DFT results

r²SCAN ΔSCF on r²SCAN+rVV10 geometries predicts that a surface Al atom (bonded to 4 O, and to C of the adsorbate; 1.5 Å below the adsorbate-free surface's top heavy atom) beside reacted AlMe3 (split into C2H6Al (on O) and CH3 (on Al)) on amorphous Al₂O₃ with 7.2 OH groups/nm² (surface coverage 0.90 nm⁻²) (remark: its lab check passed, but had no case like this; one small patch, and a learned potential made the glass; the surface is metastable, as it has a lower form; its calibration, in a metal, may not carry over; other products may be lower) has a core-level Al 2p3/2 binding energy (from the vacuum level of the adsorbate-free surface, calibrated to one measured line) of 78.94 eV. PBEsol ΔSCF on r²SCAN+rVV10 geometries gives a surface Al atom (bonded to 6 Ni and 4 Al, and to O of the adsorbate; 0.1 Å above the adsorbate-free surface's top heavy atom; one of 2 alike) beside intact adsorbed CF3COOH on bare NiAl(110) (coverage 1.08 per nm²) (remark: its lab check passed, but had no case like this; its calibration, in a metal, may not carry over) a core-level Al 2p3/2 binding energy (from the Fermi level, calibrated to one measured line) of 72.70 eV.